DFT results

formula & symmetry & case & theory & remark & result \\
\hline
trigonal BaSi2 & P-3m1 & -1.6% uniaxial strain along [11-20] & r2SCAN & - & λ 0.343; mean free path l$_{e}$ of conduction electrons at 300 K 9.257 nm \\
YCu3Si2 & Cmmm & - & r2SCAN & - & λ 0.315; mean free path l$_{e}$ of conduction electrons at 300 K 11.86 nm \\
Ti6ZnSn & Pm-3 & on the lattice of Ti6ZnGa & r2SCAN & - & λ 0.567; mean free path l$_{e}$ of conduction electrons at 300 K 2.243 nm \\
monoclinic TaB$_{3}$ & #12 & - & r2SCAN & - & λ 0.368; mean free path l$_{e}$ of conduction electrons at 300 K 12.23 nm \\
cubic MgTiNi$_{2}$ & #225 & - & PBEsol & doubtful: two programs disagree under PBEsol & λ 0.375 \\
cubic Zr$_{3}$As & #223 & - & r2SCAN & doubtful & λ 1.872; mean free path l$_{e}$ of conduction electrons at 300 K 0.881 nm \\
monoclinic TaVMoP$_{3}$ & #8 & - & r2SCAN & - & λ 0.252; mean free path l$_{e}$ of conduction electrons at 300 K 7.517 nm \\
NbVN2 & Pmm2 & 3 + 3 superlattice & PBEsol & doubtful & λ 0.115; mean free path l$_{e}$ of conduction electrons at 300 K 17.49 nm \\